First-principles data

Compound & Space group & Functional & Remark & Γ-point LO phonon wavenumber [cm⁻¹] \\
\hline
chalcopyrite AgGaS$_2$ & I$\bar{4}$2d & DFT (PBEsol) & the highest of several in any direction & 380 \\
magnetite (Fe$_3$O$_4$) & Fd$\bar{3}$m & r2SCAN+U & the highest of several; with HSE06's ε∞ & 688 \\
chalcopyrite ZnGeP$_2$ & I$\bar{4}$2d & DFT (r2SCAN) & the highest of several in any direction & 401 \\
rutile SnO$_2$ & - & r2SCANh & the highest of several in any direction & 762 \\
kyawthuite (BiSbO$_4$) & - & DFT-LDA & the highest of several in any direction & 737 \\
tetragonal ZnMn$_2$O$_4$ (zinc manganese oxide) & I4$_1$/amd & BLYP & the highest of several in any direction & 651 \\
zero-dimensional perovskite Cs$_4$PbBr$_6$ & - & r2SCANh & the highest of several in any direction & 127 \\
cubic SiP$_2$O$_7$ & Pa$\bar{3}$ & DFT (r2SCAN) & the highest of several & 1347 \\